DFT results

compound & method & result \\
\hline
ThSe₂(100)/InGaAs₂(100) [zincblende (110)] stack & r2SCAN+rVV10 with HSE06 band edges & valence-band edge of ThSe₂ above that of InGaAs₂ -0.16 eV; conduction-band edge of ThSe₂ above that of InGaAs₂ 0.33 eV \\
CaI₂(0001)/hexagonal BN(0001) stack & r2SCAN+rVV10 with HSE06 band edges & valence-band edge of CaI₂ above that of BN -0.11 eV; conduction-band edge of CaI₂ above that of BN -1.35 eV \\
MgSiAs₂(101)/Sb₂Se₃(100) stack & r2SCAN+rVV10 with HSE06 band edges & valence-band edge of MgSiAs₂ above that of Sb₂Se₃ 0.49 eV; conduction-band edge of MgSiAs₂ above that of Sb₂Se₃ 0.90 eV \\
Ba₂NF(01-12)/cubic HfO₂(111) stack & r2SCAN+rVV10 with HSE06 band edges & valence-band edge of Ba₂NF above that of HfO₂ 4.50 eV; conduction-band edge of Ba₂NF above that of HfO₂ 0.90 eV \\